Simulation summary

| crystal | space group | method | remark | calculated band gap [eV] |
|---|---|---|---|---|
| MgInAlSe4 | I-4 | HSE | - | 2.89 |
| CaAg3F12 | R-3c, no. 167 | HSE | - | 0.00 |
| PbGa2NpBr8 | P2/m, no. 10 | r²SCAN+rVV10 | - | 0.73 |
| K2UMoO6 | I4/mmm, no. 139 | HSE | - | 1.24 |
| Rb2TcI6 | Fm-3m, no. 225 | HSE | - | 1.69 |
| MgMn(OH)2Cl2 | P3m1, no. 156 | r²SCAN+U+rVV10 | - | 3.89 |
| Na3Li2RuO6 | C2/m, no. 12 | HSE | - | 0.96 |
| KFe(SeO4)2 | C2/m, no. 12 | HSE | - | 3.85 |
| Sr2NiPaO6 | C2/m | HSE | - | 1.73 |
| cobaltous oxide (CoO) | R-3m, no. 166 | HSE | - | 3.48 |
| barium monotelluride (BaTe) | P6_3/mmc, no. 194 | HSE | - | 2.01 |
| ScNiPtGa | P-6m2, no. 187 | r²SCAN | - | 0.00 |
| Y2MgFe2 | Cmmm, no. 65 | r²SCAN | - | 0.00 |
| LiAcBiH | P3m1 | HSE | - | 1.75 |
| AgInTiS3 | Cmcm, no. 63 | HSE | - | 0.42 |
| NaRh2(P2O7)2 | P-1, no. 2 | HSE | - | 0.00 |
| C4H12O3Si | P2_1/c, no. 14 | HSE | - | 6.66 |
| Cu2NiTaO6 | P1, no. 1 | HSE | - | 1.71 |
| Y3FeAlS7 | P6_3, no. 173 | HSE | - | 2.50 |
| GdTbO2Br2 | P4mm, no. 99 | HSE | 4f levels left out | 5.57 |
| Fe2WO6 | Pbcn | HSE | - | 2.89 |
| Ca3Ga2P4 | C2/c | HSE | - | 1.68 |
| Ba5Yb8Zn4O21 | I4/m, no. 87 | HSE | - | 4.23 |
| NiInO3 | Pnma, no. 62 | HSE | - | 0.00 |